Simulation summary

PBEsol gives CoCu2Al3 (P-3m1) an average volume per atom of 12 A^3/atom.
HSE06 gives In1 Ta8 (I4/mmm, No. 139) an average volume per atom of 18 A^3/atom.
optB88-vdW predicts that Sb2 Sc3 Se1 (Immm, No. 71) has a formation energy per atom of -1.2 eV atom⁻¹.
PBEsol gives Al5 Pd1 Y1 (P4/mmm, No. 123) (under uniaxial strain of +0.5% in the [100] direction) an electronic DOS in a window of about ±0.2 eV centered on the Fermi energy of 0.312 states/eV per atom, a strain energy of 0.241 meV/atom and an axial stress under uniaxial loading (tensile positive) of 0.870 GPa.